Task: estimate the DFT (PBEsol) result for rhombohedral ordered Zr$_{0.5}$Ti$_{0.5}$Ir$_{3}$ [R$\bar{3}$m] (2/2 SL).
Answer: E$_{f}$ -0.73 eV/atom

Task: estimate the DFT-LDA result for orthorhombic Fe-Co-Mn-Ni compound Fe$_{4}$Co$_{2}$MnNi [Pmmm] (1/1 SL) (remark: doubtful).
Answer: theoretical band-gap energy 0.00 eV

Task: estimate the DFT-LDA result for hexagonal Nb$_{2}$SiB [P6$_{3}$/mmc] (remark: doubtful: it includes the strain energy of another functional's geometry).
Answer: E$_{f}$ -0.57 eV/atom

Q: What does mBJ give for trigonal K$_{6}$OSe$_{2}$ [P$\bar{3}$m1] (remark: doubtful)?
A: The hole effective mass m$_{h}$* harmonically averaged over directions is 4.610 m0.

Task: estimate the DFT (PBEsol) result for RuPt4Au [Amm2].
Answer: DOS near E$_{F}$ (about ±0.4 eV) 1.362 states/eV per atom

Task: estimate the r2SCAN meta-GGA result for tetragonal Gd$_{2}$VAsO$_{8}$ [I$\bar{4}$m2] (1/1 SL).
Answer: magnetization M 1.17 μ_B/atom

Q: What does MACE-MPA-0 (machine-learned potential) give for trigonal Pd$_{2}$CuNiIn$_{4}$Bi$_{2}$ [P3m1] (1/1 SL)?
A: The isotropic shear modulus μ (Hill approximation) is 17.85 GPa, the Young's modulus E in the Hill approximation is 49.30 GPa, the elastic constant C$_{11}$ is 98.22 GPa, the elastic constant C$_{12}$ is 64.03 GPa, the elastic constant C$_{13}$ is 54.90 GPa and the elastic constant C$_{33}$ is 82.61 GPa.

Task: estimate the SG4 result for orthorhombic ordered Cu$_{2}$Sn$_{0.5}$Ge$_{0.5}$STe$_{2}$ [Pmm2] (1/1 SL).
Answer: DOS near E$_{F}$ (about ±0.4 eV) 0.294 states/eV per atom

Task: estimate the PET-OMat-S (machine-learned potential) result for monoclinic ordered NbMo$_{2.5}$W$_{2.5}$ [P2/c] (2/2 SL).
Answer: bulk modulus 255 GPa

Task: estimate the HSE06 hybrid DFT result for hexagonal YInCO [P6$_{3}$mc].
Answer: theoretical band-gap energy 1.99 eV

Q: What does HSE06 hybrid DFT give for monoclinic TaWAs$_{2}$ (tantalum tungsten arsenide) [P2$_{1}$/c] (2/2 SL)?
A: The DOS near E$_{F}$ (about ±0.4 eV) is 0.304 states/eV per atom.

Task: estimate the DFT-LDA result for PtSn4-type IrSn$_{4}$.
Answer: DOS near E$_{F}$ (about ±0.4 eV) 0.374 states/eV per atom

Q: What does DFT (PBEsol) give for monoclinic BiSbTe$_{2}$Se$_{2}$ [Cm] (1/1 SL) (remark: doubtful)?
A: The hole effective mass m$_{h}$* harmonically averaged over directions is 0.130 m0.

Task: estimate the r2SCAN meta-GGA result for rhombohedral LiCaCl$_{3}$ (lithium calcium chloride) [R3c].
Answer: E$_{f}$ -2.45 eV/atom

Q: What does PET-MAD-S 1.6 (machine-learned potential) give for orthorhombic La$_{2}$Y$_{2}$GePTe$_{2}$ [Cmmm] (1/1 SL)?
A: The bulk modulus is 59 GPa.

Task: estimate the DFT-LDA result for tetragonal Ca$_{2}$CuZn$_{4}$Ge$_{3}$ (calcium copper zinc germanide) [P$\bar{4}$m2].
Answer: DOS near E$_{F}$ (about ±0.4 eV) 0.253 states/eV per atom

Task: estimate the RPA@r²SCAN result for cubic Ti-Ta-W-Co compound TiTaWCo [F$\bar{4}$3m].
Answer: E$_{f}$ -0.10 eV/atom

Task: estimate the HSE06 hybrid DFT result for tetragonal ordered ZnS$_{0.25}$Se$_{0.75}$ [I$\bar{4}$2m].
Answer: cell length a 5.632 Å, unit cell dimension c 11.26 Å, density ρ 4.933 g/cm^3, mean nearest-neighbour (NN) spacing 2.402 Å and avg. distance from Zn to its 4 NNs 2.439 Å

Task: estimate the N12-SX result for tetragonal Ni$_{2}$PdPtSi$_{2}$ (nickel palladium platinum silicide) [P4mm] (1/1 SL).
Answer: theoretical band-gap energy 0.00 eV

Task: estimate the MS-B86bl result for orthorhombic ordered Al$_{0.5}$In$_{0.5}$Se [Pmmm] (3/3 SL).
Answer: DOS near E$_{F}$ (about ±0.4 eV) 0.255 states/eV per atom

Task: estimate the PET-OMAD-S (machine-learned potential) result for orthorhombic Ca$_{4}$AgAuN$_{2}$ (calcium silver gold nitride) [Amm2] (1/1 SL).
Answer: isotropic shear modulus μ (Hill approximation) 33.16 GPa, Young's modulus E in the Hill approximation 83.13 GPa, largest normal-mode wavenumber at the simulation cell's Brillouin-zone center 460.8 cm⁻¹, Poisson's ratio (Hill) 0.254, longitudinal wave speed c$_{L}$ in a polycrystal 4.354 km s⁻¹ and aggregate shear-wave velocity V$_{S}$ 2.502 km s⁻¹

Q: What does HSE06 hybrid DFT give for monoclinic LaAlTe$_{2}$ (lanthanum aluminum telluride) [Pm]?
A: The theoretical band-gap energy is 0.68 eV.

Q: What does r2SCAN meta-GGA give for orthorhombic Co-Ni-Cu-In compound Co$_{2}$NiCuIn$_{4}$ [Pmm2] (remark: doubtful: it includes the strain energy of another functional's geometry)?
A: The E$_{f}$ is 0.07 eV/atom.

Task: estimate the PBEsol+DMFT result for cubic Mo-Mn-Co-Ga compound MoMnCoGa [F$\bar{4}$3m].
Answer: max. long-lived d moment (PM state) 0.599 Bohr magnetons, maximum short-time (τ = 0) d-shell moment 1.983 Bohr magnetons and effective mass enhancement 1.798